First-principles data

Task: estimate the HSE06+D3(BJ) result for SnGeTi2O8 in Pmmm.
Answer: calculated band gap Eg 3.05 eV